DFT results

## TaPtGe (Pnma, #62)
HSE03+SOC results
electronic density of states near the Fermi level (within about 0.4 eV): 0.430 states/eV per atom

## Si3C2Sn (P3m1), at 12 GPa
r2SCAN+SOC results
electronic density of states near the Fermi level (within about 0.4 eV): 0.131 states/eV per atom

## cobalt distannide (Fddd, #70)
vdW-DF2 results
electronic density of states near the Fermi level (within about 0.4 eV): 0.599 states/eV per atom

## Rh4AuMg3 (I41/amd)
DFT (LDA) results
electronic density of states near the Fermi level (within about 0.4 eV): 0.876 states/eV per atom

## MnNi$_{15}$ (Pm$\bar{3}$m, #221), in the MnFe$_{15}$ lattice
DFT (PBEsol) results
electronic density of states near the Fermi level (within about 0.4 eV): 1.945 states/eV per atom
DOS spin polarization near E$_F$: -40.41 %
largest atomic spin magnetic moment: 3.131 μ_B

## Co$_2$PtCu$_8$ (C2/m, #12)
DFT (LDA) results
electronic density of states near the Fermi level (within about 0.4 eV): 0.718 states/eV per atom
DOS spin polarization near E$_F$: -52.21 %
largest atomic spin magnetic moment: 1.537 μ_B

## Chevrel-phase NpMo$_6$Se$_8$, ε$_{biax}$ = +1.5% in the (0001) plane, all other strains zero
DFT (r2SCAN) results
electronic density of states near the Fermi level (within about 0.4 eV): 0.402 states/eV per atom
DOS spin polarization near E$_F$: 19.70 %
largest atomic spin magnetic moment: 3.695 μ_B

## RuCrSb$_2$ (Pmc2$_1$, #26), +−+− spin arrangement
DFT (r2SCAN) results
electronic density of states near the Fermi level (within about 0.4 eV): 0.559 states/eV per atom
largest atomic spin magnetic moment: 3.378 μ_B

## Fe$_9$Al$_2$Si (P$\bar{3}$m1, #164)
DFT (PBEsol) results
electronic density of states near the Fermi level (within about 0.4 eV): 0.744 states/eV per atom
DOS spin polarization near E$_F$: -29.59 %
shear modulus (VRH average): 64.62 GPa
polycrystalline Young's modulus (Hill): 174.1 GPa
elastic stiffness constant C$_{11}$: 336.7 GPa
elastic stiffness constant C$_{12}$: 135.3 GPa

## NbMo2Si3C6 (P3m1)
DFT (PBEsol) results
electronic density of states near the Fermi level (within about 0.4 eV): 0.413 states/eV per atom

## holmium monoselenide (I4/mmm, #139)
DFT (r2SCAN) results
electronic density of states near the Fermi level (within about 0.4 eV): 1.609 states/eV per atom
largest atomic spin magnetic moment: 3.570 μ_B

## cubic scandium dodecaboride, under 6 GPa
DFT (PBEsol) results
electronic density of states near the Fermi level (within about 0.4 eV): 0.078 states/eV per atom

## Fe2PtNi9 (P4/mmm)
r2SCAN+rVV10 results
electronic density of states near the Fermi level (within about 0.4 eV): 0.833 states/eV per atom
DOS spin polarization near E$_F$: -59.96 %
largest atomic spin magnetic moment: 3.106 μ_B

## TiTa2SnS8 (P2/m)
DFT (LDA) results
electronic density of states near the Fermi level (within about 0.4 eV): 0.460 states/eV per atom

## Ti$_3$S$_5$ (C2/c, #15)
DFT (r2SCAN) results
remark: doubtful: the average over energy may be far from the value at the Fermi level itself, and can even change the other way
electronic density of states near the Fermi level (within about 0.4 eV): 0.639 states/eV per atom

## Ca$_3$Ta$_2$O$_3$S$_4$ (P6$_3$, #173)
DFT (PBEsol) results
electronic density of states near the Fermi level (within about 0.4 eV): 0.274 states/eV per atom
elastic stiffness constant C$_{11}$: -282.7 GPa
elastic stiffness constant C$_{12}$: 418.9 GPa
elastic stiffness constant C$_{13}$: 50.14 GPa
elastic stiffness constant C$_{33}$: 131.4 GPa
elastic stiffness constant C$_{44}$: 28.53 GPa

## C14 Nb$_2$Co$_3$Si
hybrid DFT (HSE06) results
electronic density of states near the Fermi level (within about 0.4 eV): 0.688 states/eV per atom

## HgInGa$_4$Se$_8$ (P$\bar{4}$2m, #111), ε$_{biax}$ = +1% in the (001) plane
DFT (PBEsol) results
electronic density of states near the Fermi level (within about 0.4 eV): 0.279 states/eV per atom

## MoAu5 (P2/m)
hybrid DFT (HSE06) results
electronic density of states near the Fermi level (within about 0.4 eV): 0.323 states/eV per atom
largest atomic spin magnetic moment: 2.732 μ_B

## CoPt12Pd3 (P4/mmm)
vdW-DF results
electronic density of states near the Fermi level (within about 0.4 eV): 1.418 states/eV per atom
DOS spin polarization near E$_F$: -12.70 %
largest atomic spin magnetic moment: 2.037 μ_B

## ordered HfSe$_{1.75}$Te$_{0.25}$ (P3m1, #156), ε$_{biax}$ = -3% in the (0001) plane
rVV10 results
electronic density of states near the Fermi level (within about 0.4 eV): 0.187 states/eV per atom
E$_{strained}$ − E$_{unstrained}$: 18.10 meV per atom
average in-plane stress (tensile positive): -3.767 GPa

## Mn$_2$CuAl$_5$ (Amm2, #38)
DFT (r2SCAN) results
electronic density of states near the Fermi level (within about 0.4 eV): 0.336 states/eV per atom
DOS spin polarization near E$_F$: -18.26 %
largest atomic spin magnetic moment: 2.701 μ_B

## ScAu$_6$Zn (C2/m, #12), P4/mmm-type ordering
HSE12s results
electronic density of states near the Fermi level (within about 0.4 eV): 0.360 states/eV per atom

## Nb5WC3N3 (P3m1)
hybrid DFT (HSE06) results
electronic density of states near the Fermi level (within about 0.4 eV): 0.284 states/eV per atom